With r2SCAN meta-GGA, we obtain for neutral V_Al (next to 1 N) in In2AlN2P (Cm) (36-atom host supercell, chemical potentials taken from the elemental phases) an E_f of 5.65 eV.
With GGA-PBE, we obtain for neutral Co_Al (10-fold site) in RuCoAl4 (R-3m) (24-atom host supercell, chemical potentials taken from the elemental phases) (remark: doubtful: it includes the strain energy of another functional's geometry) an E_f of 1.10 eV.
With GGA-PBE, we obtain for neutral V_W in hexagonal tungsten monocarbide (P-6m2) ((0001) biaxial strain ε = -3%, 36-atom cell, C-rich limit) an E_f of 5.94 eV.
With GGA-PBE, we obtain for a neutral Ti-on-Zr antisite in ZrTiC2 (R-3m) (28-atom cell, from the pure elements) (remark: doubtful: it includes the strain energy of another functional's geometry) an E_f of -0.03 eV.
With GGA-PBEsol, we obtain for neutral V_Cu in CuGaAl (F-43m) (24-atom host supercell, chemical potentials taken from the elemental phases) an E_f of 1.12 eV.
With PET-OMat-S (machine-learned potential), we obtain for a neutral Co vacancy in YCo2Ge2 (I4/mmm) (25-atom cell, from the pure elements) an E_f of 0.71 eV.
With PET-MAD-S 1.6 (machine-learned potential), we obtain for a neutral Se-on-Bi antisite (next to 1 S and 5 Se) in Ag4Bi4Se7S (R3m) (32-atom cell, from the pure elements) an E_f of 1.65 eV.
With SevenNet-l3i5 (machine-learned potential), we obtain for a neutral S vacancy (site 1 of 3) in HfZrS3Te (P3m1) (24-atom cell, from the pure elements) (remark: doubtful: it includes the strain energy of another functional's geometry) an E_f of 3.59 eV.
Calculations on neutral V_Si in SnSiGe2 (P-4m2) (32-atom host supercell, chemical potentials taken from the elemental phases) with MACE-MPA-0 (machine-learned potential) yield an E_f of 1.17 eV.
Calculations on neutral Se_i in InGa3Se4 (P3m1) (32-atom host supercell, chemical potentials taken from the elemental phases) with DFT-LDA yield an E_f of 0.57 eV.
With GGA-PBEsol, we obtain for a neutral O vacancy (site 2 of 3) in GeSi3O8 (Cmmm) (24-atom cell, from the pure elements) an E_f of 5.31 eV.
Calculations on a neutral Mg vacancy (site 2 of 2) in Mg2TiGeO6 (R3) (40-atom cell, from the pure elements) with r2SCAN meta-GGA (remark: doubtful: it includes the strain energy of another functional's geometry) yield an E_f of 9.51 eV.
With MACE-MPA-0 (machine-learned potential), we obtain for neutral As_i in InGaAs2 (P3m1) (36-atom host supercell, chemical potentials taken from the elemental phases) an E_f of 1.70 eV.
Calculations on neutral V_Nb (next to 6 P) in TaNb3AsP3 (Pmm2) (32-atom host supercell, chemical potentials taken from the elemental phases) with GGA-PBEsol yield an E_f of 4.91 eV.
Calculations on neutral V_Ga (site 3 of 4) in Ga4As3Sb (R3m) (32-atom host supercell, chemical potentials taken from the elemental phases) with MACE-MPA-0 (machine-learned potential) yield an E_f of 2.14 eV.
Calculations on a neutral Si vacancy (next to 1 C) in CSi3 (P3m1) (36-atom cell, Si-rich) with r2SCAN+D4 (remark: doubtful: it includes the strain energy of another functional's geometry) yield an E_f of -0.54 eV.
Calculations on neutral As_Ga (site 1 of 6) in Ga6AsSb5 (P3m1) (36-atom host supercell, chemical potentials taken from the elemental phases) with DFT-LDA (remark: doubtful) yield an E_f of 1.50 eV.
Calculations on a neutral O vacancy (site 2 of 6) in Hf2ZrNbO8 (Amm2) (24-atom cell, from the pure elements) with GGA-PBEsol yield an E_f of 4.74 eV.
Calculations on neutral V_As in Ca4In4SbAs3 (R3m) (24-atom host supercell, chemical potentials taken from the elemental phases) with GGA-PBE (remark: doubtful: it includes the strain energy of another functional's geometry) yield an E_f of 2.09 eV.
With MACE-MPA-0 (machine-learned potential), we obtain for neutral V_Ag in MgAg2Al (Fm-3m) (32-atom host supercell, chemical potentials taken from the elemental phases) an E_f of 0.58 eV.
Calculations on neutral Zr_i in Hf3ZrSe8 (C2/m) (24-atom host supercell, chemical potentials taken from the elemental phases) with GGA-PBE (remark: doubtful: it includes the strain energy of another functional's geometry) yield an E_f of -0.98 eV.
Calculations on neutral Al_i in purple plague (gold dialuminide) (Fm-3m) (24-atom cell, Au-rich growth conditions) with PET-OMat-S (machine-learned potential) yield an E_f of 1.85 eV.
With PBE+D3(BJ), we obtain for neutral Se_Te (site 1 of 3) in NbSeTe (Cm) (27-atom host supercell, chemical potentials taken from the elemental phases) an E_f of -0.66 eV.
Calculations on neutral V_Zr in ZrSeTe (P3m1) (27-atom host supercell, chemical potentials taken from the elemental phases) with DFT-LDA yield an E_f of 5.15 eV.
With GGA-PBE, we obtain for a neutral Sb vacancy in ScGe2SbTe5 (P3m1) (36-atom cell, from the pure elements) (remark: doubtful: it includes the strain energy of another functional's geometry) an E_f of 1.26 eV.
Calculations on a neutral Pt vacancy in YPtCu4 (F-43m) (24-atom cell, from the pure elements) with PBE+rVV10L (remark: doubtful: it includes the strain energy of another functional's geometry) yield an E_f of 2.51 eV.
With GGA-PBEsol, we obtain for a neutral Sb vacancy (site 1 of 4) in a sheet of Bi2Sb4Te9 (30-atom cell, from the pure elements) (remark: doubtful) an E_f of 2.17 eV.
Calculations on a neutral B vacancy (site 2 of 2) in ScVB4 (Pmmm) (24-atom cell, from the pure elements) with revPBE (remark: doubtful: it includes the strain energy of another functional's geometry) yield an E_f of 2.95 eV.
Calculations on neutral O_i in hexagonal rhenium diboride (P6_3/mmc) (24-atom cell, Re-rich growth conditions) with MACE-MPA-0 (machine-learned potential) yield an E_f of 3.53 eV.
With r2SCAN meta-GGA, we obtain for a neutral Ti interstitial in HfTi3O8 (C222) (36-atom cell, from the pure elements) (remark: doubtful: it includes the strain energy of another functional's geometry) an E_f of -0.33 eV.
Calculations on neutral Ta_Mo (8-fold site) in Ta3WMo2 (Amm2) (24-atom host supercell, chemical potentials taken from the elemental phases) with r2SCAN+SOC (remark: doubtful: it includes the strain energy of another functional's geometry) yield an E_f of 0.18 eV.
With GGA-PBEsol, we obtain for neutral Co_Pt in PtCoO2 delafossite (28-atom host supercell, chemical potentials taken from the elemental phases) an E_f of 0.32 eV.